{"formula": "BiCuO₂", "sg": "Pma2, orthorhombic", "xc": "SevenNet-0 (machine-learned potential)", "E_f [eV atom⁻¹]": -0.78}
{"formula": "In₃B₃N₄P₂", "sg": "P3m1, trigonal", "xc": "LDA", "remark": "doubtful: it includes the strain energy of another functional's geometry", "E_f [eV atom⁻¹]": -0.18}
{"formula": "Ti₃TaC₂Si₂", "sg": "Pmm2, orthorhombic", "xc": "MS0", "E_f [eV atom⁻¹]": -0.23}
{"formula": "Ni₄Hf₅Ge", "sg": "P4/mmm, tetragonal", "xc": "PBEsol", "E_f [eV atom⁻¹]": -0.42}
{"formula": "ordered Ba₀.₅Sr₀.₅Bi₂O₄", "sg": "Cm, monoclinic", "xc": "rev-vdW-DF2", "E_f [eV atom⁻¹]": -1.87}
{"formula": "Ba2IrCuO6", "sg": "Fm-3m", "xc": "MS0", "E_f [eV atom⁻¹]": -1.64}
{"formula": "wurtzite HgS", "sg": "P63mc", "xc": "r2SCAN", "E_f [eV atom⁻¹]": -0.19, "measured": "HgS (phase not stated): formation enthalpy -0.302 eV/atom (298 K)"}
{"formula": "AlRh₆Zr", "sg": "P4/mmm, tetragonal", "xc": "SevenNet-0 (machine-learned potential)", "E_f [eV atom⁻¹]": -0.62}
{"formula": "PtNi₂IrSc₂", "sg": "P1, triclinic", "xc": "PBEsol", "E_f [eV atom⁻¹]": -0.74}
{"formula": "CrV2WN4", "sg": "P3m1", "case": "P3m1 order with 14% unlike pairs", "xc": "SevenNet-0 (machine-learned potential)", "E_f [eV atom⁻¹]": -0.71}
{"formula": "PdMnP", "sg": "P-62m, hexagonal", "xc": "HSE06", "remark": "not the ground state", "E_f [eV atom⁻¹]": -0.65}
{"formula": "Ga₅FeOs₄", "sg": "P4/mmm, tetragonal", "xc": "PET-OMat-S (machine-learned potential)", "E_f [eV atom⁻¹]": 0.08}
{"formula": "GaIn₅Sb₆", "sg": "P3m1, trigonal", "xc": "LDA", "remark": "doubtful: it includes the strain energy of another functional's geometry", "E_f [eV atom⁻¹]": -0.06}
{"formula": "HgAg₂SiSe₃Te", "sg": "Cm, monoclinic", "xc": "vdW-DF3-opt1", "remark": "doubtful: it includes the strain energy of another functional's geometry", "E_f [eV atom⁻¹]": -0.17}
{"formula": "MoTaHfS₆", "sg": "R3, rhombohedral", "xc": "rVV10", "E_f [eV atom⁻¹]": -1.14}
{"formula": "Ni4In3", "sg": "I4/mmm", "xc": "PBEsol", "E_f [eV atom⁻¹]": -0.01}
{"formula": "ordered Sr₀.₂₅Ca₀.₇₅Mg", "sg": "P4/mmm, tetragonal", "xc": "mBEEF", "E_f [eV atom⁻¹]": -0.05}
{"formula": "Sc₃LaO₆", "sg": "Imm2, orthorhombic", "xc": "MACE-MPA-0+D3(BJ) (machine-learned potential)", "E_f [eV atom⁻¹]": -3.68}
{"formula": "Ga2Al2P3Sb", "sg": "Cm", "xc": "PBEsol", "E_f [eV atom⁻¹]": -0.36}
{"formula": "Rh₃Nb₂", "sg": "I4/mmm, tetragonal", "xc": "RPA@r²SCAN", "remark": "doubtful: it includes the strain energy of another functional's geometry", "E_f [eV atom⁻¹]": -0.38}
{"formula": "MgCaOS", "sg": "P6₃mc, hexagonal", "xc": "PBEsol", "E_f [eV atom⁻¹]": -2.29}
{"formula": "Ti2MoRuN4", "sg": "P-6m2", "xc": "LAK", "remark": "doubtful: it includes the strain energy of another functional's geometry", "E_f [eV atom⁻¹]": -0.72}
{"formula": "WAs2", "sg": "C2/m", "xc": "r2SCAN", "E_f [eV atom⁻¹]": 0.57}
{"formula": "CrPt2", "sg": "Cm", "xc": "HSE06", "remark": "doubtful", "E_f [eV atom⁻¹]": -0.19}